Calculated properties

Compound; Symmetry; Functional; Compression modulus [GPa]
Pt8Al; Cmmm; r²SCAN; 259
TbCoGe2; Cmcm; r²SCAN; 116
Sc4Pt7Si2; Pbam; r²SCAN; 178
KCrO3F; P1; r²SCAN; 25
Ta2Al2GeSi; Amm2; r²SCAN; 159
NiTi2S4; C2/m; r²SCAN; 79
KTaW6S14; P-6; r2SCAN+rVV10; 37
BiAsO4 (bismuth arsenate); P21/m; PBEsol; 47